{"compound": "Al4HfZrC5", "space_group": "R3m", "system": "at 4.5 GPa", "method": "DFT-LDA", "change in volume [%]": -2.102}
{"compound": "tetragonal Sr2ZrNbO6", "space_group": "P4/mmm", "system": "at 3 gigapascals", "method": "DFT (PBE)", "change in volume [%]": -1.776}
{"compound": "trigonal InTlBi2", "space_group": "P3m1", "system": "at 3 gigapascals", "method": "DFT (PBEsol)", "change in volume [%]": -7.241}
{"compound": "trigonal Hf2SSe2Te", "space_group": "P3m1", "system": "at 0.5 gigapascals", "method": "PBE+D3(BJ)", "change in volume [%]": -1.419}
{"compound": "rhombohedral SrCdF4", "space_group": "R-3m", "system": "at 8 gigapascals", "method": "DFT (PBEsol)", "change in volume [%]": -7.190}
{"compound": "trigonal In8WSSe6", "space_group": "P3m1", "system": "at 0.5 gigapascals", "method": "r2SCAN+rVV10", "change in volume [%]": -1.484}
{"compound": "YInAlN3", "space_group": "I4mm", "system": "at 10 GPa", "method": "DFT (PBEsol)", "change in volume [%]": -4.943}
{"compound": "trigonal Ru2PtAg", "space_group": "P3m1", "system": "at 4 gigapascals", "method": "r2SCAN meta-GGA", "change in volume [%]": -1.653}
{"compound": "tetragonal Sn2FeNbO6", "space_group": "P4/mmm", "system": "at 3 gigapascals", "method": "DFT (PBEsol)", "change in volume [%]": -1.808}
{"compound": "tetragonal Ca2TiZrO6", "space_group": "P4/mmm", "system": "at 2 gigapascals", "method": "r2SCAN meta-GGA", "change in volume [%]": -1.081}
{"compound": "tetragonal ScGaAl2N4", "space_group": "P-42m", "system": "at 5 gigapascals", "method": "DFT (PBEsol)", "change in volume [%]": -2.594}
{"compound": "tetragonal YbSnWO6", "space_group": "P4mm", "system": "at 9 gigapascals", "method": "DFT (PBEsol)", "change in volume [%]": -4.439}
{"compound": "rhombohedral HfSnO4", "space_group": "R-3m", "system": "at 2.5 gigapascals", "method": "DFT (PBEsol)", "change in volume [%]": -1.032}
{"compound": "hexagonal CdIn2GeO6", "space_group": "P-6m2", "system": "at 7.5 gigapascals", "method": "r2SCAN meta-GGA", "change in volume [%]": -5.049}
{"compound": "WC-type NbN", "system": "at 12 gigapascals", "method": "r2SCAN meta-GGA", "change in volume [%]": -3.337}
{"compound": "BaSrCd4As4", "space_group": "P-3m1", "system": "at 2 GPa", "method": "r2SCAN meta-GGA", "change in volume [%]": -3.527}
{"compound": "tetragonal Ba2SnTiO6", "space_group": "P4/mmm", "system": "at 8 gigapascals", "method": "DFT (PBE)", "change in volume [%]": -4.748}
{"compound": "tetragonal Ca2CuSbO4", "space_group": "P4/mmm", "system": "at 10 gigapascals", "method": "DFT (PBE)", "change in volume [%]": -9.492}
{"compound": "tetragonal HfSn3O8", "space_group": "I-42m", "system": "at 5 gigapascals", "method": "r2SCAN meta-GGA", "change in volume [%]": -2.614}
{"compound": "Cd2AsCl", "space_group": "R-3m", "system": "at 2 GPa", "method": "DFT (PBE)", "change in volume [%]": -4.234}
{"compound": "rhombohedral Li8PtO6", "space_group": "R-3", "system": "at 5 gigapascals", "method": "DFT (PBEsol)", "change in volume [%]": -4.250}
{"compound": "trigonal WNb3S7Se", "space_group": "P3m1", "system": "at 1.5 gigapascals", "method": "PBE+D3(BJ)", "change in volume [%]": -2.763}
{"compound": "hexagonal K5NaSe3", "space_group": "P-62m", "system": "at 6 gigapascals", "method": "DFT (PBE)", "change in volume [%]": -25.92}
{"compound": "Si6CGe5", "space_group": "P3m1", "system": "at 6 GPa", "method": "DFT (PBE)", "change in volume [%]": -6.238}
{"compound": "trigonal GeBi3SbTe7", "space_group": "P3m1", "system": "at 4 gigapascals", "method": "rev-vdW-DF2", "change in volume [%]": -8.305}
{"compound": "trigonal Ce2YScO6", "space_group": "P3m1", "system": "at 8 gigapascals", "method": "DFT (PBEsol)", "change in volume [%]": -5.142}
{"compound": "trigonal SnNbMoSe6", "space_group": "P3m1", "system": "at 4 gigapascals", "method": "rev-vdW-DF2", "change in volume [%]": -7.463}
{"compound": "hexagonal IrCuAl6", "space_group": "P-6m2", "system": "at 2.5 gigapascals", "method": "DFT (PBE)", "change in volume [%]": -2.097}
{"compound": "tetragonal ordered Si1.5Sn0.5C", "space_group": "I-4m2", "system": "at 10 gigapascals", "method": "DFT (PBE)", "change in volume [%]": -8.470}
{"compound": "Hf4ZrN5", "space_group": "R-3m", "system": "at 3 GPa", "method": "DFT (PBEsol)", "change in volume [%]": -1.018}
{"compound": "rhombohedral Ni3Cu3Sn2", "space_group": "R-3m", "system": "at 8 gigapascals", "method": "DFT (PBE)", "change in volume [%]": -4.983}
{"compound": "CoNi4Si10", "space_group": "R-3m", "system": "at 9 GPa", "method": "DFT (PBEsol)", "change in volume [%]": -4.735}